crystal, space group, system, theory, remark, ΔE relative to the Cm ordered structure (44% unlike pairs) [meV atom⁻¹]
GaAl2N3, "Cm, #8", Cm order with 50% unlike pairs, PET-OMat-S (machine-learned potential), -, -2.213
InGa2Sb3, "Cm, #8", -, DFT-HSE06, doubtful: it includes the strain energy of another functional's geometry, 1.560
Cd2SSe, "Cm, #8", Cm order with 50% unlike pairs, PET-OMAD-S (machine-learned potential), -, -0.884
Ga3PAs2, "Cm, #8", -, DFT-PBEsol, -, 0.961
MgZn2O3, "Cm, #8", Cm order with 50% unlike pairs, DFT-PBE, doubtful: it includes the strain energy of another functional's geometry, 0.248
Ga2AlAs3, "Cm, #8", -, GFN1-xTB (tight binding), -, 4.869